Simulation summary

crystal; system; theory; remark; result
the reaction CH3I* → CH3* + I* on Rh(111); -; rev-vdW-DF2; this method missed its lab check; "activation barrier from the adsorbed reactant 0.40 eV; energy of the transition state relative to the gas-phase reactant -0.80 eV"
NH3* → NH2* + H* on Mo(110) precovered with 8.9 Cl/nm²; A = 1.12 nm²; RPBE//rev-vdW-DF2; "the layer rearranges into a higher form than its reference, and a lower one may exist; the barrier may be too high, as the path starts above the reactants' lowest state; the reactant is unbound in this method, so this means little"; activation barrier from the adsorbed reactant 1.47 eV
the reaction BH* → B* + H* on Ru(10-15); -; r²SCAN+rVV10//rev-vdW-DF2; the same calculation in rev-vdW-DF2 missed its lab check; activation barrier from the adsorbed reactant 0.13 eV
fragmentation of adsorbed Si2H6 into adsorbed SiH3SiH2 and one hydrogen adatom on the Si-terminated (111) face of C54 TiSi2 precovered with chlorine at an areal density of 10.3 atoms/nm²; A = 1.36 nm²; RPBE//rev-vdW-DF2; "the surface itself rearranges; the layer rearranges into a lower form than its reference; an adsorbed state may be short-lived; it may split as it lands; the layer has a lower arrangement that the search missed; the barrier may be too high, as the path starts above the reactants' lowest state; counts from the reactant's rearranged layer; the top may be too high, as its layer is in a higher form than the reactant's; may include a further rebuilding of the surface; the reactant is unbound in this method, so this means little"; activation barrier from the adsorbed reactant 2.39 eV
loss of one F atom from adsorbed IrF6 to the Ir(111) surface, leaving IrF5* and F*, at a NH precoverage of 5.8 per nm²; A = 1.03 nm²; rev-vdW-DF2; "this method missed its lab check on clean surfaces' barriers; the layer rearranges into a higher form than its reference, and a lower one may exist"; "activation barrier from the adsorbed reactant 0.51 eV; energy of the transition state relative to the gas-phase reactant -2.78 eV; energy of the transition state less that on the clean surface, both relative to the gas -0.61 eV"
*Al(C2H5)3I → *Al(C2H5)2I + *C2H5 on the Al-terminated (110) facet of Al3Ta; -; optB88-vdW//rev-vdW-DF2; "the same calculation in rev-vdW-DF2 missed its lab check; the saddle is mainly another motion than the bond's breaking"; activation barrier from the adsorbed reactant 0.37 eV
elementary step SiBrCl2* + * → SiBrCl* + Cl* on Mo3Si(110) with Si termination; -; RPBE//rev-vdW-DF2; -; activation barrier from the adsorbed reactant 0.44 eV
the reaction cyclo[CH2CH2CH2CHCH]* → cyclo[CH2CH2CHCHCH]* + H* on Co/Si-terminated CoSi2(110); -; optB88-vdW//rev-vdW-DF2; the same calculation in rev-vdW-DF2 missed its lab check; "activation barrier from the adsorbed reactant 1.01 eV; energy of the transition state relative to the gas-phase reactant -0.48 eV"